Computed values

## amorphous InGaZnO4 of low density (5.53 g/cm³), O atom (bonded to 1 In, 1 Ga and 1 Zn; 3.23 Å from the defect) at an O vacancy holding one H (charge -1; as H on metal; the missing O was bonded to 3 In and 1 Ga; nearest metals Ga at 2.0 Å, In at 2.2 Å, In at 2.3 Å, In at 2.7 Å and In at 3.0 Å)
r²SCAN results
remark: such values missed their lab check; a learned potential made the glass; metals trap two of the electrons, and in HSE06 such forms are almost never as stable as charge +1
NQCC C_Q for ¹⁷O: 4.12 MHz
EFG asymmetry parameter η: 0.26